Simulation summary

AgCa₁₀Cu (I4/mmm) by r2SCAN+rVV10 -> density of states within about 0.4 eV of the Fermi level 0.969 states/eV per atom
ordered CdS₀.₂₅Se₀.₅Te₀.₂₅ (Cmmm) by DFT-r2SCAN -> energy of formation -0.6 eV/atom
CdCsNaSe₂ (I-4m2) by SCAN+rVV10 -> volume 30 Å³/atom
ordered In₀.₅Al₀.₅P₀.₅Sb₀.₅ (R3m) by MACE-MPA-0 (machine-learned potential) (remark: without LO-TO splitting) -> top optical phonon 404 cm-1
MoRu₄Sc₃ (P4/mmm) by DFT-PBEsol (remark: without LO-TO splitting) -> top optical phonon 320 cm-1
Al₂AsBi₃GaIn (Pm) by DFT-PBEsol -> lowest optical phonon at the zone centre (negative if imaginary) 15.16 cm⁻¹
ordered Sc₀.₂₅Ga₀.₂₅Al₀.₅N (P-42m), +0.5% (001) biaxial strain by PET-MAD-S 1.6+D3(BJ) (machine-learned potential) -> volume 12 Å³/atom
Ag₂HgOSiTe₃ (Cm) by DFT-r2SCAN (remark: without LO-TO splitting) -> top optical phonon 981 cm-1
HfSe₂TaTe₂ (P2/m) by rev-vdW-DF2 (remark: without LO-TO splitting) -> top optical phonon 217 cm-1
CuAl3 (Pmmn) by DFT-r2SCAN -> density of states within about 0.2 eV of the Fermi level 0.283 states/eV per atom
Br₂Li₄O (I4/mmm), +2.25% strain along the [110] axis, no transverse cell relaxation by HSE06+BSE -> refractive index at 589 nm with excitons 2.014
ScGa5N6 (P3m1) by DFT-r2SCAN (remark: doubtful: two programs disagree under PBEsol) -> lattice thermal conductivity along the c axis at 300 K 52.15 W/(m K)
Ga₃HfIr₃Mg₃Ti₂ (Imm2) by TM (remark: doubtful) -> hole mass (harmonic mean over directions) 0.664 m_e
ordered Sn₀.₂Ge₀.₈ (C2/m) by PET-OMAD-S (machine-learned potential) -> energy of formation 0.0 eV/atom
Ti2GaN (R-3m), at 10 GPa by DFT-PBEsol -> volume 12 Å³/atom
ILaLiN (R3m) by DFT (LDA) -> computed band gap 2.1 eV